Calculations on ZrO2, polar orthorhombic phase (Pca21) (biaxial strain +3% in the (101) film plane, domain-wall-free switching through Pbcm with oxygen anions penetrating the cation planes) with r2SCAN+rVV10 yield a mean anion shift relative to the cation sublattice of 0.796 Å and an effective charge per anion over the polarization reversal path of -2.05 e.
Calculations on the reaction Al(C2H5)2(MeCp)* → Al(C2H5)2* + (MeCp)* on Al-terminated D023-ZrAl3(110) with r2SCAN+rVV10//rev-vdW-DF2 (remark: the same calculation in rev-vdW-DF2 missed its lab check; a reactant or product has no intact minimum) yield an energy barrier for the surface reaction from the adsorbed initial state of 0.29 eV and an E_TS relative to the gas-phase reactant of -0.93 eV.
With ωB97X-D3(BJ), we obtain for the transition state of the gas-phase ligand exchange Cu(hfac)(cod) + AlH3 → CuH(cod) + AlH2(hfac) (singlet path, step 2 of 2; cod: 1,5-cyclooctadiene, hfac: hexafluoroacetylacetonate) a magnitude of the imaginary vibrational frequency of 53 cm-1, a Cu···Al separation in the additional bonding contact between the reactants of 2.42 Å, a Mayer bond order (MBO) of the additional Cu–Al bond linking the reactants of 0.37, a Cu···H separation in the additional bonding contact between the reactants of 2.04 Å, a Mayer bond order (MBO) of the additional Cu–H bond linking the reactants of 0.18 and a sum of Hirshfeld atomic charges Σq over the fragment from reactant 1 of 0.21 e.
Calculations on CHC(O)CCHCO(ads) → CHC(O)CCHC(ads) + O(ads) on the Ir(100) surface with rev-vdW-DF2 (remark: this method missed its lab check) yield an energy barrier for the surface reaction from the adsorbed initial state of 1.09 eV.
With PW6B95-D3(BJ)//ωB97X-D3(BJ), we obtain for the gas-phase ligand exchange Cu(hfac)(vtms) + BH3 → CuH(vtms) + BH2OC(CF3)(CHC(CF3)(O)) (hfac: hexafluoroacetylacetonate, vtms: vinyltrimethylsilane, SiC5H12) (remark: not checked against measurements) an enthalpy of reaction at 298 K of 17.9 kJ/mol.
Calculations on random substitution of aluminum by tin in Al2Cu in I4/mcm, No. 140 (37% of Al sites, equivalent to 24.8 per 100 total lattice sites) with LDA on PBEsol geometries yield a Fermi-level DOS per atom of 0.28 states/(eV atom).
With HSE06 ΔSCF on r2SCAN geometries, we obtain for a hydroxyl's O at an O vacancy holding two H (charge +2) in amorphous In-Ga-Zn oxide (In:Ga:Zn = 1:3:6) (remark: a learned potential made the glass; some sites aren't minima in HSE06; some sites include a lasting rearrangement of the glass) a 1-standard-deviation spread of the O 1s XPS chemical shift over 8 sites of 0.44 eV.
With LAK on r2SCAN geometries, we obtain for an H atom (of a hydroxyl; nearest O at 1.022 and 1.52 Å; its O has Ga at 1.91 Å (which has 5 O), In at 2.22 Å (5 O), Ga at 2.30 Å (5 O)) at interstitial H (charge +1; as a hydroxyl; nearest metals Ga at 2.3 Å, In at 2.5 Å, In at 2.5 Å, Ga at 2.6 Å and Ga at 2.8 Å) in amorphous InGaZnO_x (In/Ga/Zn molar ratio 1/4/1) (remark: such values missed their lab check, which had only other elements; a learned potential made the glass) a ²H quadrupole coupling C_Q (eQV_zz/h) of 0.138 MHz and an electric-field-gradient (EFG) asymmetry η of 0.14.
Calculations on a pair made of a F interstitial defect and Si on the C site in 4H-SiC (4H, q = +3, C site (4 × Si at 1.89 Å)) with r2SCAN (remark: such values missed their lab check) yield an initial-state C 1s BE shift vs. pristine bulk (one atom, 2.4 Å from defect center) of 2.78 eV, a ΔE_B(C 1s) relative to the perfect crystal (initial state, mean of 2 atoms 2.8 Å from the defect centre) of 1.23 eV, a ΔE_B(C 1s) relative to the perfect crystal (initial state, mean of 2 atoms 3.2 Å from the defect centre) of 0.95 eV, a ΔE_B(C 1s) relative to the perfect crystal (initial state, mean of 2 atoms 3.3 Å from the defect centre) of 1.04 eV, an initial-state C 1s BE shift vs. pristine bulk (one atom, 3.5 Å from defect center) of 1.33 eV and an initial-state C 1s BE shift vs. pristine bulk (one atom, 4.4 Å from defect center) of 2.30 eV.
Calculations on an O atom (bonded to 3 In and 1 Zn at 2.00 to 2.36 Å) in amorphous InGaZnO_x (In/Ga/Zn molar ratio 4/1/1) (sample 6, generated by quenching, no defect introduced) with r2SCAN (remark: such values missed their lab check; a learned potential made the glass) yield an electric quadrupole coupling constant C_Q of the O-17 nucleus of 2.87 MHz and an electric-field-gradient (EFG) asymmetry η of 0.66.
Calculations on the band of the C-H stretch of CH bonded to two C and Co (the higher in wavenumber of 2 such; 3 modes per cell) at the reacting site after the step CoCp(CO)2 → Co(C5H5)(CO)* + CO* on bare molybdenum (110) substrate (slab model with a cell area of 1.1 nm²) with rev-vdW-DF2 (remark: not checked against measurements; the product may have lower forms) yield an integrated IR absorption intensity per cell, polarised along the surface normal of 0.8 km/mol.
With r2SCAN, we obtain for a Ga atom (bonded to 4 O; 3.86 Å from the defect) at an O vacancy with one H 2.8 Å away (charge -1; as H on metal; the missing O was bonded to 3 In and 1 Ga; the metals nearest to the vacant site are Ga at 1.4 Å, In at 2.0 Å, In at 2.5 Å, In at 3.6 Å and Ga at 3.9 Å) in amorphous InGaZnO_x (In/Ga/Zn molar ratio 3/1/1) (remark: such values missed their lab check; a learned potential made the glass; metals trap two of the electrons, and in HSE06 such forms are almost never as stable as charge +1) a ⁷¹Ga quadrupole coupling C_Q (eQV_zz/h) of 9.3 MHz and an electric-field-gradient (EFG) asymmetry η of 0.56.
Calculations on a W interstitial defect in GaAs (charge +1, spin 1/2, about C3v symmetry, nucleus: W with 4 Ga at 2.57 to 2.74 Å and 6 As at 2.78 to 2.89 Å, part of the defect and with the most spin) with HSE06 yield a local spin population from Voronoi analysis of 0.735 electrons, a spin-up minus spin-down s occupation in the atom's PAW sphere of 0.045 electrons, a net p-electron spin within the atom's projector augmented-wave sphere of 0.001 electrons and a d contribution to the site's PAW-sphere spin magnetisation of 0.580 electrons.
With HSE06, we obtain for Hf on Y's site next to a vacancy of O in cubic Y2O3 in Ia-3 (charge 0, spin 1/2, on the Y site with 6 O at a mean 2.28 Å, about C1 symmetry, nucleus: Hf with 5 O at 2.06 to 2.23 Å, part of the defect, 4.1 Å from the atom with the most spin) a local spin population from Voronoi analysis of 0.060 electrons, a spin-up minus spin-down s occupation in the atom's PAW sphere of 0.002 electrons, a net p-electron spin within the atom's projector augmented-wave sphere of 0.001 electrons and a d contribution to the site's PAW-sphere spin magnetisation of 0.030 electrons.
With r2SCAN on HSE06 geometries, we obtain for Ag on Ga's site in wurtzite GaN in P63mc (charge 0, spin 1, about Cs symmetry, nucleus: N with 3 Ga at 1.93 to 1.95 Å and 1 Ag at 2.18 Å, with the most spin, mean of 2 alike) an e²Qq/h (¹⁴N) of 2.24 MHz and a local spin population from Voronoi analysis of 0.433 electrons.
Calculations on an O atom (neighbours Zn at 2.05 Å (which has 4 O), Zn at 2.06 Å (4 O), In at 2.14 Å (6 O), In at 2.16 Å (6 O)) in amorphous InGaZnO_x (In/Ga/Zn molar ratio 2/1/3) (defect-free, melt-quenched sample 4, broadened by 1 eV, energy scale aligned to the experimental peak of ZnO) with r2SCAN with half a core hole (remark: such values missed their lab check; a learned potential made the glass) yield an O K-edge onset energy (σ = 0.25 Mb) of 531.77 eV, a spectral centroid E_c of the oxygen K-edge absorption in the range 528 to 548 eV of 538.48 eV, an O K-edge XAS peak position (1st of 3 peaks) of 533.9 eV, an O K-edge absorption peak energy (2nd of 3 peaks) of 537.8 eV and an E_peak (O K-edge absorption, peak 3 of 3) of 541.0 eV.
Calculations on an ordered monolayer of the phosphonic acid C10H6F17O3P (R-PO(OH)2 → RPO3* + H2, R = 1H,1H,2H,2H-perfluorodecyl) on adsorbate-free Rh(111) surface (coverage 2.3 molecules nm⁻², 1 per surface cell) with optB88-vdW on rev-vdW-DF2 geometries (remark: not checked against measurements; noisy by about 0.05 eV) yield a Φ_bare of 5.47 eV.
With r2SCAN, we obtain for Mo diffusion along the Σ9 (114)[1-10] symmetric tilt grain boundary in bcc W (remark: this method missed its lab check) a Q ∥ [1-10] (incl. any defect formation) of 2.75 eV, a Q ∥ [22-1] (incl. any defect formation) of 3.45 eV, an activation energy in the easiest direction minus the bulk value of -2.67 eV and an effective boundary activation energy with segregation, Q_gb + E_seg, minus the bulk activation energy (lowest-Q direction) of -2.87 eV.
Calculations on vanadium (V, which isn't a vacancy) on Al's site in Ga7AlAs8 in F-43m (an ordered alloy) with DD-RSH-CAM (remark: this method missed its lab check on levels) yield an emission linewidth at 300 K for hole capture by the -1 charge state of 0.24 eV.
With r2SCAN, we obtain for Mg interstitial in a-Na2Si2O5 (q = +2, mean over supercells) (remark: not checked against measurements; a learned potential made the glass; a lower path may be missing) a barrier to diffuse 10 Å from its lowest-energy site of 2.82 eV.
Calculations on an O atom (bonded to 2 Si at 1.62 to 1.64 Å with an angle of 127°; 2.3 Å from the defect's centre; 2.3 Å into the amorphous SiO2 from the interface) at an O vacancy (charge 0; 0.6 Å into the amorphous SiO2 from the interface) in a stack of SiO2/Si0.75Ge0.25(110) stack with the Si0.75Ge0.25 coherently strained to silicon with HSE06 ΔSCF (remark: atoms' shifts narrowly missed their lab check; one small model of the interface) yield an O 1s binding energy shift relative to the average inside the defect-free amorphous SiO2 of -0.52 eV.
With r2SCAN molecular dynamics, we obtain for a primary P recoil in InP in F-43m, No. 216 (struck atom coordinated to 4 In, 144 atoms per cell, 0 K, momentum transfer along [-0.08 -1 -0.75], 33° off the direction to a bonded atom, P lying 4.1 Å downrange at a lateral offset of 0.7 Å) (remark: not checked against measurements; from the kinematics of one head-on collision with a free atom) an E_min of Xe ions to transfer E_d (any surviving defect) of 24.3 eV and a threshold electron energy for any lasting knock-on damage of 180 keV.
With r2SCAN+rVV10, we obtain for the band of the Si-O stretch of OH bonded to Si (mixed with the bend of OH bonded to Si; motion of the slab's own bonds; the lower in wavenumber of 2 such; 3 modes per cell) at the reacting site before the step Sn-O-H* + HfCl4 → Sn-O-HfCl3* + HCl (earlier: SnCl4 binds at O-H and loses Cl as HCl, then H2O replaces the grafted group's Cl with OH, releasing HCl (three times)) on Q³ α-cristobalite SiO2(101) surface (4.9 SiOH nm⁻²) (slab model with a cell area of 1.6 nm²) (remark: such values missed their lab check in r2SCAN+rVV10) a harmonic freq. (intensity-weighted avg.) of 911 cm-1 and a harmonic wavenumber with deuterium substituted for hydrogen of 834 cm-1.
With r2SCAN, we obtain for an O atom (bonded to 3 In and 1 Ga; 3.45 Å from the defect) at an O vacancy with one H 2.1 Å away (charge -1; as H on metal; the missing O was bonded to 3 In and 1 Zn; the metals nearest to the vacant site are In at 1.6 Å, In at 1.8 Å, Zn at 2.4 Å, In at 2.8 Å and In at 3.5 Å) in amorphous InGaZnO_x (In/Ga/Zn molar ratio 10/1/1) (remark: such values missed their lab check; a learned potential made the glass; it may ionize in a larger cell; metals trap two of the electrons, and in HSE06 such forms are almost never as stable as charge +1) an electric quadrupole coupling constant C_Q of the O-17 nucleus of 2.88 MHz and an electric-field-gradient (EFG) asymmetry η of 0.20.